Relaxed structures from a DFT study of these cases:
- an N vacancy with added H near the interface of Si3N4 on the polar faces of GaN
- an N vacancy near the interface of Si3N4 on the polar faces of GaN

They can include metastable forms and reference structures, such as a clean host or a free molecule. Learned potentials proposed many of the starting structures, and made any amorphous part.

A periodic cell (Ga75H22N145Si50, charge +1, net moment 1 μB), relaxed in r2SCAN:
292
Lattice="11.4786 0 0 -0.4415 11.4701 0 -0.2932 -0.2245 23.9293" pbc="T T T"
H 7.249 10.284 0.027
N 10.156 1.223 0.446
N 0.028 6.623 0.548
N 9.18 4.398 0.689
N 1.68 0.423 0.846
N 6.989 1.956 0.801
N 3.833 2.707 0.84
N 0.758 3.56 0.838
N 6.127 4.974 0.768
N 2.162 8.85 0.838
N 10.534 9.627 0.789
N 4.298 11.083 0.782
N 3.051 5.771 0.872
N 8.3 7.348 0.933
N 5.261 8.073 0.898
N 7.415 10.394 1.017
Ga 8.735 2.49 1.245
Ga 9.229 10.964 1.319
Ga 6.525 0.263 1.444
Ga 0.398 1.672 1.356
Ga 5.686 3.163 1.403
Ga 10.948 4.869 1.419
Ga 4.747 6.256 1.412
Ga 1.777 7.023 1.369
Ga 10.13 7.831 1.35
Ga 0.835 10.174 1.389
Ga 3.368 0.893 1.452
Ga 2.578 4.078 1.463
Ga 7.841 5.552 1.46
Ga 3.912 9.331 1.493
Ga 6.994 8.606 1.564
N 0.35 1.733 3.338
N 8.792 2.492 3.268
N 10.963 4.827 3.343
N 10.098 7.837 3.318
N 9.215 10.925 3.306
N 6.529 0.183 3.403
N 3.467 0.937 3.405
N 5.646 3.248 3.366
N 2.564 3.994 3.408
N 7.868 5.539 3.386
N 4.806 6.311 3.388
N 1.682 7.082 3.36
N 3.904 9.354 3.416
N 0.806 10.113 3.369
N 6.997 8.602 3.472
Ga 7.007 1.985 3.948
Ga 1.675 0.441 3.983
Ga 10.088 1.226 3.987
Ga 3.892 2.724 4.02
Ga 0.797 3.501 3.993
Ga 9.208 4.253 3.971
Ga 6.089 5.017 4.008
Ga 3.015 5.799 3.978
Ga -0.061 6.596 4.022
Ga 8.345 7.324 4.016
Ga 2.116 8.854 4.022
Ga 10.524 9.633 3.982
Ga 7.451 10.416 4.008
Ga 5.223 8.075 4.059
Ga 4.338 11.148 4.052
N 7.001 1.972 5.925
N 9.214 4.256 5.927
N 1.679 0.445 5.962
N 10.09 1.209 5.956
N 3.889 2.731 5.974
N 0.801 3.503 5.954
N 6.095 5.016 5.954
N 3.009 5.799 5.95
N -0.082 6.581 5.981
N 8.332 7.326 5.971
N 5.224 8.087 6.003
N 2.124 8.867 5.977
N 10.519 9.626 5.956
N 7.45 10.396 5.972
N 4.337 11.148 6
Ga 7.869 5.521 6.523
Ga 6.553 0.197 6.591
Ga 3.438 0.954 6.613
Ga 0.375 1.723 6.617
Ga 8.757 2.474 6.572
Ga 5.661 3.223 6.575
Ga 2.57 4.015 6.593
Ga 10.975 4.78 6.586
Ga 4.771 6.289 6.591
Ga 1.702 7.079 6.595
Ga 10.081 7.864 6.621
Ga 7 8.609 6.579
Ga 3.888 9.363 6.611
Ga 0.803 10.141 6.62
Ga 9.213 10.902 6.609
N 8.754 2.475 8.529
N 5.651 3.208 8.529
N 10.987 4.792 8.546
N 7.852 5.496 8.468
N 4.776 6.282 8.545
N 1.698 7.088 8.545
N 6.547 0.177 8.559
N 3.441 0.953 8.573
N 0.387 1.725 8.596
N 2.572 4.015 8.556
N 10.048 7.886 8.62
N 7.003 8.601 8.561
N 3.891 9.347 8.557
N 0.807 10.138 8.599
N 9.216 10.902 8.576
Ga 9.208 4.269 9.101
Ga 6.091 4.983 9.132
Ga -0.07 6.601 9.147
Ga 8.275 7.259 9.09
Ga 5.223 8.07 9.138
Ga 10.088 1.223 9.189
Ga 6.986 1.967 9.175
Ga 3.884 2.738 9.208
Ga 0.83 3.512 9.236
Ga 2.998 5.796 9.194
Ga 2.131 8.857 9.224
Ga 7.451 10.396 9.182
Ga 4.316 11.135 9.171
Ga 1.705 0.44 9.28
Ga 10.54 9.686 9.297
N 9.202 4.348 11.026
N 10.07 1.266 11.128
N 6.993 1.966 11.147
N 6.087 4.948 11.083
N 2.999 5.814 11.143
N -0.086 6.68 11.072
N 5.285 8.043 11.08
N 4.288 11.096 11.111
N 3.884 2.76 11.165
N 0.822 3.553 11.235
N 2.162 8.843 11.185
N 7.453 10.422 11.155
N 1.738 0.462 11.264
H 8.624 7.998 11.303
N 10.619 9.84 11.339
Ga 10.958 4.892 11.648
Ga 7.815 5.563 11.631
Ga 6.477 0.175 11.716
Ga 8.772 2.567 11.687
Ga 4.793 6.245 11.706
Ga 6.969 8.682 11.748
Ga 5.647 3.192 11.782
Ga 1.687 7.065 11.825
Ga 10.249 8.043 11.831
Ga 3.946 9.291 11.756
Ga 3.503 0.978 11.863
Ga 0.357 1.734 11.851
Ga 2.6 4.06 11.927
Ga 9.147 11.043 11.896
Ga 0.993 10.159 12.03
H 3.8 1.124 13.445
H 0.208 1.523 13.385
N 6.115 -0.017 13.544
N 8.947 2.965 13.532
N 8.135 5.816 13.52
N 10.816 5.213 13.576
N 5.036 6.087 13.595
N 7.002 8.27 13.575
N 1.42 7.136 13.743
N 10.04 7.851 13.676
N 4.078 8.678 13.738
N 2.953 4.279 13.797
N 9.038 0.003 13.928
N 5.578 3.126 13.857
H 0.002 4.538 13.996
Si 9.17 4.591 14.039
N 1.592 9.83 13.963
H 6.551 3.367 14.08
Si 8.43 7.433 14.138
H 4.292 9.611 14.127
Si 5.5 7.594 14.196
Si -0.184 6.83 14.292
Si 4.559 4.638 14.357
H 0.448 2.661 14.45
Si 2.401 8.346 14.488
H 9.339 10.985 14.487
Si 5.586 1.315 14.569
Si 6.971 11.183 14.624
Si 8.835 1.731 14.703
N 0.548 3.409 15.141
N 7.257 1.379 15.266
Si 2.176 3.902 15.269
Si 0.898 10.604 15.255
N 1.518 0.811 15.501
N 9.199 4.358 15.709
N 10.67 10.648 15.671
N 3.372 2.733 15.841
N 8.471 7.838 15.847
N 4.657 0.447 15.897
N 10.093 1.848 15.899
N 5.702 7.646 15.898
N 6.602 10.167 15.919
N -0.376 6.779 16.025
N 4.715 4.825 16.084
Si 10.604 3.473 16.159
N 2.813 8.039 16.167
Si -0.108 0.81 16.282
Si 3.02 1.173 16.278
H 9.032 5.133 16.336
N 1.956 5.249 16.399
Si 7.047 8.581 16.445
Si 9.81 7.576 16.903
Si 4.383 7.921 16.903
N 1.29 10.023 16.891
Si 5.277 10.857 16.92
Si 4.542 3.332 16.981
H 6.429 2.054 17.067
Si 3.453 5.385 17.204
Si 0.506 5.74 17.166
Si -0.365 10.196 17.295
N 4.254 9.57 17.526
N 11.06 4.205 17.605
Si 2.513 9.164 17.605
N 5.697 2.349 17.717
H 6.812 6.037 17.837
N 2.595 1.345 17.924
N 10.302 8.911 17.934
N -0.149 0.315 17.998
N 9.397 6.427 18.088
N 4.073 6.69 18.099
N 6.856 0.111 18.169
N 3.499 3.992 18.195
N 7.091 8.758 18.152
H 2.057 0.601 18.342
N 0.606 6.739 18.594
H 8.73 2.13 18.67
Si 7.926 5.982 18.797
Si 2.675 2.722 18.938
Si 7.375 10.353 18.883
N 9.641 2.196 19.119
Si 10.057 3.876 19.053
Si 5.913 1.265 19.154
N 8.354 4.416 19.335
N 2.11 8.842 19.334
Si 10.361 0.678 19.421
Si 10.566 6.501 19.377
N 8.982 10.663 19.501
Si 10.111 9.287 19.644
Si 6.505 8.116 19.723
Si 4.281 6.267 19.829
Si 1.608 7.26 19.947
N 4.979 -0.077 19.951
N 1.3 3.019 19.963
N 3.818 2.288 20.118
N 10.929 4.964 20.074
N 5.429 4.891 20.169
N 7.5 6.851 20.249
N 2.568 5.852 20.271
N 9.899 7.763 20.318
N 4.896 7.915 20.272
N 6.642 9.745 20.318
N 6.403 2.463 20.37
Si 7.116 4.029 20.44
N 2.143 0.312 20.505
Si 1.125 4.643 20.615
N -0.026 9.881 20.593
Si 1.719 10.057 20.583
Si 3.777 0.729 20.797
Si 4.897 3.357 20.759
Si 4.781 9.726 20.806
N 10.988 0.928 21.134
Si 1.13 1.589 21.054
H -0.387 10.693 21.112
Si 8.695 7.364 21.475
H 0.164 8.225 21.524
N 0.705 7.36 21.565
N 3.137 9.867 21.676
Si 7.26 10.086 21.92
N 8.362 0.277 22.145
N 7.362 4.295 22.178
N 0.774 4.821 22.324
N 8.205 8.738 22.325
N 4.515 3.627 22.416
N 9.547 6.018 22.365
N 5.529 10.137 22.407
H 7.559 0.82 22.485
N 4.077 0.929 22.474
Si 9.801 1.25 22.499
N 1.673 2.291 22.538
N 10.119 3.025 22.523
H 5.491 6.114 22.568
Si -0.162 6.23 22.652
Si 8.968 4.388 22.84
Si 5.784 4.716 22.945
Si 3.426 2.396 23.047
Si 0.378 3.343 23.044
Si 4.049 10.817 22.96
H 1.925 8.623 23.745
H 10.169 9.387 23.697
H 5.009 7.905 23.808
H 7.951 7.278 23.851

A periodic cell (Ga75H22N145Si50, charge -2), relaxed in r2SCAN:
292
Lattice="11.4786 0 0 -0.4415 11.4701 0 -0.2932 -0.2245 23.9293" pbc="T T T"
H 7.234 10.299 0.013
N 10.161 1.216 0.438
N 0.031 6.613 0.54
N 9.178 4.387 0.678
N 1.685 0.416 0.827
N 6.988 1.947 0.779
N 3.832 2.697 0.839
N 0.761 3.547 0.832
N 6.127 4.963 0.76
N 3.054 5.758 0.84
N 2.166 8.842 0.82
N 10.54 9.621 0.771
N 4.297 11.077 0.784
N 8.299 7.34 0.913
N 5.256 8.064 0.879
N 7.414 10.392 1.001
Ga 8.732 2.479 1.252
Ga 10.131 7.826 1.34
Ga 9.231 10.955 1.314
Ga 0.404 1.66 1.363
Ga 5.689 3.151 1.407
Ga 10.948 4.855 1.412
Ga 4.744 6.246 1.409
Ga 1.788 7.014 1.36
Ga 0.842 10.168 1.387
Ga 6.526 0.259 1.453
Ga 3.366 0.885 1.465
Ga 2.581 4.074 1.468
Ga 7.841 5.544 1.452
Ga 6.991 8.601 1.544
Ga 3.912 9.323 1.496
N 0.359 1.72 3.333
N 8.795 2.478 3.255
N 10.971 4.807 3.319
N 1.703 7.076 3.334
N 10.11 7.827 3.289
N 9.22 10.92 3.283
N 6.53 0.178 3.396
N 3.47 0.928 3.408
N 5.651 3.235 3.358
N 2.571 3.988 3.404
N 7.872 5.524 3.361
N 4.81 6.301 3.367
N 6.997 8.596 3.44
N 3.907 9.348 3.408
N 0.819 10.105 3.352
Ga 1.68 0.426 4.009
Ga 10.093 1.215 3.997
Ga 7.012 1.976 3.969
Ga 3.899 2.716 4.037
Ga 0.805 3.489 4.005
Ga 9.216 4.244 3.969
Ga 6.094 5.01 4.01
Ga 3.024 5.793 3.998
Ga -0.042 6.577 3.994
Ga 8.347 7.315 3.994
Ga 2.121 8.844 4.037
Ga 10.533 9.63 3.971
Ga 7.457 10.406 4.009
Ga 5.228 8.065 4.058
Ga 4.343 11.138 4.069
N 10.098 1.201 5.949
N 7.009 1.965 5.926
N 9.231 4.243 5.9
N 6.098 5.01 5.933
N -0.043 6.544 5.914
N 8.34 7.315 5.908
N 10.531 9.627 5.911
N 7.459 10.39 5.947
N 1.687 0.428 5.971
N 3.901 2.721 5.978
N 0.817 3.486 5.951
N 3.023 5.79 5.951
N 5.226 8.076 5.978
N 2.13 8.858 5.979
N 4.345 11.137 6.004
Ga 7.885 5.522 6.527
Ga 6.569 0.181 6.615
Ga 3.446 0.942 6.639
Ga 0.382 1.711 6.639
Ga 8.768 2.474 6.589
Ga 5.677 3.227 6.6
Ga 2.581 4.009 6.615
Ga 10.986 4.774 6.59
Ga 4.789 6.287 6.614
Ga 1.706 7.066 6.615
Ga 10.11 7.833 6.552
Ga 7.016 8.589 6.584
Ga 3.902 9.344 6.639
Ga 9.222 10.882 6.62
Ga 0.794 10.121 6.66
N 7.869 5.49 8.414
N 10.144 7.829 8.428
N 8.765 2.473 8.529
N 5.663 3.213 8.539
N 11.004 4.778 8.533
N 6.996 8.595 8.495
N 6.559 0.17 8.562
N 3.444 0.949 8.586
N 0.398 1.72 8.604
N 2.584 4.015 8.566
N 4.792 6.283 8.551
N 1.722 7.077 8.553
N 3.901 9.336 8.574
N 0.786 10.123 8.624
N 9.223 10.898 8.562
Ga 9.202 4.294 9.11
Ga 10.09 1.209 9.2
Ga 6.999 1.959 9.191
Ga 3.9 2.742 9.226
Ga 6.142 5.006 9.154
Ga 3.022 5.804 9.22
Ga -0.076 6.61 9.152
Ga 8.341 7.293 9.24
Ga 5.279 8.07 9.187
Ga 2.132 8.856 9.248
Ga 7.467 10.341 9.21
Ga 4.331 11.127 9.185
Ga 1.699 0.419 9.305
Ga 0.832 3.516 9.251
Ga 10.463 9.577 9.334
H 8.949 8.621 10.222
N 9.192 4.372 11.027
N 10.07 1.294 11.134
N 6.123 4.986 11.095
N -0.175 6.759 11.08
N 5.378 8.066 11.125
N 4.289 11.105 11.121
N 6.991 1.97 11.158
N 3.9 2.787 11.181
N 0.821 3.588 11.242
N 2.992 5.854 11.165
N 2.193 8.862 11.206
N 7.442 10.432 11.159
N 1.759 0.492 11.29
N 10.667 9.88 11.399
Ga 7.891 5.856 11.5
Ga 10.928 4.952 11.63
Ga 6.497 0.151 11.715
Ga 8.766 2.613 11.683
Ga 4.83 6.281 11.709
Ga 0.354 1.759 11.847
Ga 5.686 3.251 11.771
Ga 1.614 7.104 11.818
Ga 7.305 8.545 11.814
Ga 4.011 9.27 11.758
Ga 3.53 0.999 11.851
Ga 2.602 4.096 11.921
Ga 9.891 8.14 11.865
Ga 9.15 11.035 11.851
Ga 0.988 10.159 12.037
H 0.207 1.571 13.388
N 6.09 -0.04 13.546
H 3.894 1.172 13.468
N 8.919 2.974 13.546
N 8.104 5.843 13.537
N 10.794 5.227 13.577
N 5.014 6.107 13.62
N 6.961 8.345 13.732
N 2.95 4.27 13.809
N 1.42 7.131 13.763
N 10.056 7.889 13.774
N 4.064 8.676 13.777
N 9.003 0.017 13.944
N 5.575 3.143 13.867
H -0.02 4.549 13.969
Si 9.124 4.619 14.023
N 1.602 9.835 13.996
H 6.548 3.38 14.095
Si 8.418 7.455 14.144
H 4.276 9.62 14.136
Si 5.492 7.611 14.23
Si -0.198 6.845 14.295
H 0.426 2.68 14.436
Si 4.561 4.648 14.353
Si 5.543 1.306 14.529
Si 2.396 8.343 14.494
H 9.308 10.986 14.471
Si 6.942 11.159 14.621
Si 8.794 1.726 14.696
N 0.538 3.403 15.155
N 7.213 1.369 15.267
Si 2.166 3.897 15.267
Si 0.883 10.599 15.267
N 1.497 0.809 15.517
N 9.186 4.368 15.706
N 10.655 10.647 15.691
N 4.63 0.433 15.909
N 10.062 1.85 15.907
N 3.352 2.723 15.858
N 8.46 7.823 15.895
N 5.669 7.623 15.953
N 6.577 10.169 15.952
Si 10.579 3.478 16.144
N 4.706 4.814 16.097
N -0.371 6.762 16.053
N 2.789 8.037 16.201
Si -0.134 0.815 16.276
Si 3.005 1.16 16.283
H 9.034 5.159 16.315
N 1.952 5.231 16.421
Si 7.027 8.567 16.436
Si 9.809 7.566 16.906
Si 4.358 7.919 16.934
N 1.274 10.039 16.921
Si 5.255 10.852 16.92
H 6.395 2.019 17.044
Si 4.532 3.32 16.977
Si 3.451 5.373 17.212
Si 0.498 5.726 17.171
Si -0.382 10.201 17.305
N 11.043 4.188 17.61
Si 2.495 9.164 17.609
N 4.234 9.572 17.563
N 5.688 2.335 17.718
H 6.803 6.04 17.845
N 2.586 1.331 17.938
N -0.17 0.32 18.009
N 10.309 8.904 17.955
N 9.397 6.425 18.11
N 4.05 6.677 18.125
N 6.854 0.108 18.186
N 3.502 3.98 18.211
N 7.076 8.752 18.162
H 2.025 0.596 18.34
H 8.74 2.115 18.623
N 0.605 6.715 18.617
Si 7.922 5.982 18.797
Si 2.665 2.713 18.937
Si 7.365 10.34 18.883
Si 10.043 3.867 19.046
N 9.612 2.188 19.142
Si 5.916 1.257 19.15
N 8.338 4.412 19.334
Si 10.345 0.672 19.425
Si 10.561 6.49 19.388
N 2.096 8.831 19.351
N 8.972 10.652 19.518
Si 6.496 8.111 19.721
Si 10.11 9.279 19.652
Si 4.268 6.259 19.837
N 4.973 -0.076 19.961
N 1.285 3.009 19.962
Si 1.603 7.248 19.956
N 3.789 2.289 20.141
N 10.911 4.948 20.083
N 5.421 4.886 20.179
N 2.561 5.839 20.295
N 7.493 6.847 20.256
N 9.901 7.755 20.334
N 4.891 7.906 20.288
N 6.631 9.74 20.325
N 6.386 2.46 20.37
Si 7.103 4.023 20.435
N 2.136 0.299 20.516
Si 1.111 4.632 20.614
N -0.034 9.872 20.618
Si 1.711 10.045 20.594
Si 3.768 0.726 20.801
Si 4.884 3.351 20.759
Si 4.777 9.723 20.808
N 10.981 0.921 21.139
Si 1.123 1.581 21.052
H -0.394 10.689 21.127
Si 8.688 7.358 21.475
H 0.161 8.215 21.536
N 0.702 7.351 21.578
N 3.133 9.859 21.686
Si 7.254 10.08 21.92
N 8.357 0.271 22.152
N 7.359 4.283 22.173
N 0.764 4.81 22.323
N 8.199 8.733 22.324
N 4.511 3.619 22.419
N 9.54 6.009 22.366
N 5.525 10.134 22.411
H 7.562 0.804 22.526
N 4.071 0.922 22.478
Si 9.8 1.243 22.504
N 1.67 2.284 22.534
N 10.116 3.017 22.519
H 5.493 6.102 22.565
Si -0.167 6.22 22.656
Si 8.964 4.378 22.836
Si 5.782 4.704 22.944
Si 3.421 2.388 23.05
Si 0.376 3.333 23.044
Si 4.045 10.812 22.966
H 1.934 8.619 23.728
H 10.179 9.386 23.679
H 7.951 7.268 23.832
H 4.993 7.897 23.789

A periodic cell (Ga75H22N145Si50, charge -1, net moment 1 μB), relaxed in r2SCAN:
292
Lattice="11.4786 0 0 -0.4415 11.4701 0 -0.2932 -0.2245 23.9293" pbc="T T T"
H 7.263 10.281 0.018
N 10.16 1.217 0.44
N 0.03 6.619 0.541
N 9.18 4.393 0.681
N 1.683 0.416 0.834
N 6.99 1.946 0.786
N 3.833 2.701 0.836
N 0.76 3.555 0.832
N 6.129 4.967 0.764
N 2.165 8.844 0.834
N 10.538 9.622 0.785
N 4.3 11.077 0.78
N 3.053 5.765 0.856
N 8.301 7.343 0.923
N 5.261 8.066 0.89
N 7.42 10.388 1.009
Ga 8.735 2.482 1.249
Ga 9.233 10.957 1.327
Ga 6.53 0.255 1.449
Ga 0.402 1.665 1.358
Ga 5.69 3.153 1.403
Ga 10.949 4.863 1.418
Ga 4.746 6.25 1.416
Ga 1.781 7.016 1.37
Ga 10.132 7.827 1.353
Ga 0.839 10.169 1.394
Ga 3.368 0.887 1.455
Ga 2.581 4.075 1.465
Ga 7.844 5.548 1.46
Ga 3.915 9.324 1.498
Ga 6.995 8.6 1.561
N 0.356 1.723 3.332
N 8.796 2.48 3.258
N 10.969 4.818 3.333
N 10.103 7.829 3.309
N 9.219 10.914 3.304
N 6.536 0.171 3.4
N 3.471 0.927 3.402
N 5.652 3.235 3.357
N 2.569 3.987 3.403
N 7.873 5.529 3.374
N 4.81 6.304 3.381
N 1.688 7.074 3.351
N 3.911 9.344 3.415
N 0.812 10.104 3.365
N 7.001 8.592 3.46
Ga 1.679 0.431 3.996
Ga 10.092 1.214 3.994
Ga 7.012 1.973 3.958
Ga 3.897 2.715 4.026
Ga 0.802 3.493 4
Ga 9.214 4.243 3.971
Ga 6.094 5.008 4.009
Ga 3.02 5.792 3.99
Ga -0.057 6.588 4.027
Ga 8.351 7.316 4.022
Ga 2.122 8.844 4.03
Ga 10.529 9.622 3.994
Ga 7.456 10.399 4.026
Ga 5.235 8.066 4.073
Ga 4.344 11.139 4.06
N 7.008 1.957 5.921
N 9.226 4.239 5.908
N 6.097 5.004 5.937
N 3.016 5.79 5.948
N 1.685 0.433 5.963
N 10.096 1.194 5.952
N 3.895 2.72 5.97
N 0.81 3.489 5.951
N -0.073 6.569 5.969
N 8.342 7.31 5.951
N 5.242 8.077 6.006
N 2.134 8.857 5.974
N 10.526 9.613 5.952
N 7.456 10.372 5.978
N 4.343 11.138 5.999
Ga 7.879 5.511 6.533
Ga 6.564 0.178 6.606
Ga 3.445 0.944 6.625
Ga 0.38 1.712 6.629
Ga 8.765 2.465 6.58
Ga 5.671 3.216 6.583
Ga 2.577 4.006 6.604
Ga 10.98 4.772 6.591
Ga 4.783 6.279 6.603
Ga 1.705 7.07 6.607
Ga 7.028 8.573 6.638
Ga 3.901 9.348 6.624
Ga 0.806 10.126 6.636
Ga 9.219 10.883 6.627
Ga 10.078 7.845 6.653
N 7.856 5.453 8.422
N 8.763 2.453 8.523
N 5.654 3.191 8.525
N 10.998 4.781 8.537
N 4.787 6.271 8.542
N 1.715 7.079 8.545
N 6.554 0.158 8.559
N 3.446 0.947 8.575
N 0.393 1.715 8.599
N 2.58 4.007 8.559
N 10.06 7.87 8.607
N 7.04 8.552 8.591
N 3.902 9.337 8.56
N 0.819 10.134 8.603
N 9.222 10.885 8.582
Ga 9.207 4.263 9.102
Ga 6.117 4.973 9.135
Ga 10.09 1.205 9.201
Ga 6.995 1.952 9.18
Ga 3.895 2.733 9.217
Ga 0.832 3.508 9.243
Ga 3.016 5.792 9.206
Ga -0.067 6.601 9.157
Ga 5.25 8.059 9.163
Ga 2.14 8.848 9.237
Ga 7.454 10.354 9.204
Ga 4.323 11.125 9.179
Ga 1.711 0.433 9.293
Ga 8.304 7.161 9.349
Ga 10.545 9.652 9.311
N 9.213 4.329 11.018
N 10.067 1.259 11.136
N 6.99 1.966 11.146
N 6.117 4.957 11.076
N -0.023 6.663 11.075
N 5.221 8.06 11.094
N 4.279 11.106 11.117
N 3.901 2.768 11.172
N 0.832 3.546 11.236
N 3.025 5.807 11.151
N 2.153 8.851 11.197
N 7.422 10.431 11.159
N 1.755 0.48 11.281
N 10.653 9.861 11.344
Ga 7.881 5.785 11.464
H 8.649 8.302 11.525
Ga 10.953 4.894 11.627
Ga 6.481 0.17 11.711
Ga 8.769 2.584 11.677
Ga 4.83 6.245 11.7
Ga 6.992 8.594 11.731
Ga 0.35 1.733 11.85
Ga 5.679 3.231 11.767
Ga 1.712 7.058 11.832
Ga 10.228 8.023 11.786
Ga 3.934 9.298 11.764
Ga 3.52 0.995 11.856
Ga 2.607 4.063 11.918
Ga 9.134 11.015 11.864
Ga 0.983 10.166 12.028
H 0.201 1.548 13.389
N 6.093 -0.027 13.54
H 3.872 1.166 13.464
N 8.921 2.981 13.529
N 8.143 5.872 13.453
N 10.81 5.227 13.562
N 5.03 6.105 13.607
N 6.976 8.334 13.638
N 10.063 7.883 13.682
N 2.952 4.279 13.8
N 1.432 7.137 13.759
N 4.067 8.688 13.765
N 9.012 0.017 13.93
N 5.575 3.144 13.858
H -0.011 4.551 13.978
Si 9.138 4.629 13.987
N 1.594 9.839 13.981
H 6.548 3.378 14.084
Si 8.431 7.47 14.105
H 4.282 9.627 14.137
Si 5.5 7.614 14.206
Si 4.562 4.651 14.349
Si -0.189 6.847 14.277
H 0.431 2.681 14.432
Si 5.547 1.316 14.532
Si 2.399 8.353 14.495
H 9.314 10.997 14.475
Si 6.949 11.179 14.613
Si 8.802 1.74 14.687
N 0.539 3.413 15.141
N 7.223 1.382 15.256
Si 2.168 3.905 15.261
Si 0.887 10.612 15.258
N 1.503 0.821 15.507
N 9.182 4.393 15.671
N 10.659 10.66 15.677
N 3.357 2.734 15.849
N 8.472 7.85 15.844
N 4.637 0.444 15.9
N 10.066 1.864 15.894
N 5.688 7.643 15.921
N 6.587 10.177 15.931
N -0.375 6.785 16.025
Si 10.574 3.495 16.127
N 4.708 4.825 16.087
N 2.799 8.045 16.189
Si -0.129 0.828 16.271
Si 3.009 1.172 16.279
H 9.027 5.175 16.292
N 1.95 5.245 16.407
Si 7.04 8.584 16.428
Si 9.807 7.584 16.888
Si 4.373 7.927 16.916
N 1.28 10.043 16.905
Si 5.264 10.862 16.913
H 6.403 2.038 17.043
Si 4.534 3.332 16.974
Si 3.449 5.385 17.203
Si 0.495 5.744 17.154
Si -0.376 10.213 17.296
N 4.245 9.578 17.544
N 11.033 4.211 17.589
Si 2.503 9.172 17.602
N 5.69 2.347 17.712
H 6.801 6.049 17.832
N 2.59 1.343 17.931
N 10.303 8.918 17.935
N -0.165 0.331 17.997
N 9.39 6.441 18.085
N 4.063 6.688 18.107
N 7.089 8.761 18.148
N 6.856 0.117 18.172
N 3.5 3.992 18.2
H 2.039 0.604 18.34
H 8.735 2.127 18.63
N 0.601 6.735 18.595
Si 7.92 5.991 18.785
Si 2.668 2.724 18.934
Si 7.371 10.353 18.875
Si 10.043 3.879 19.035
Si 5.917 1.268 19.145
N 9.62 2.2 19.127
N 8.341 4.423 19.323
N 2.102 8.841 19.338
Si 10.35 0.684 19.418
Si 10.559 6.503 19.369
N 8.976 10.665 19.505
Si 10.109 9.29 19.639
Si 6.5 8.12 19.713
Si 4.272 6.269 19.826
Si 1.601 7.259 19.943
N 4.976 -0.068 19.951
N 1.286 3.019 19.955
N 3.796 2.298 20.133
N 10.915 4.963 20.066
N 5.422 4.896 20.171
N 7.495 6.855 20.244
N 2.56 5.851 20.275
N 9.898 7.765 20.317
N 4.893 7.917 20.273
N 6.636 9.748 20.313
N 6.392 2.47 20.363
Si 7.107 4.035 20.431
N 2.139 0.31 20.507
Si 1.111 4.643 20.606
N -0.031 9.882 20.597
Si 1.714 10.055 20.583
Si 3.772 0.733 20.796
Si 4.889 3.361 20.756
Si 4.779 9.731 20.8
Si 1.125 1.59 21.047
N 10.983 0.93 21.131
H -0.392 10.695 21.112
Si 8.691 7.365 21.467
H 0.158 8.223 21.525
N 0.7 7.36 21.566
N 3.135 9.868 21.675
Si 7.256 10.088 21.913
N 8.358 0.279 22.145
N 7.361 4.293 22.17
N 0.764 4.819 22.316
N 8.202 8.741 22.316
N 4.515 3.627 22.416
N 9.542 6.018 22.36
N 5.527 10.139 22.401
H 7.562 0.813 22.515
N 4.074 0.927 22.474
Si 9.801 1.248 22.5
N 1.671 2.292 22.531
N 10.117 3.023 22.518
H 5.495 6.11 22.567
Si -0.167 6.229 22.651
Si 8.966 4.386 22.836
Si 5.785 4.711 22.945
Si 3.424 2.394 23.045
Si 0.377 3.341 23.041
Si 4.048 10.816 22.96
H 1.929 8.619 23.741
H 10.175 9.385 23.693
H 7.955 7.271 23.841
H 5.001 7.896 23.8
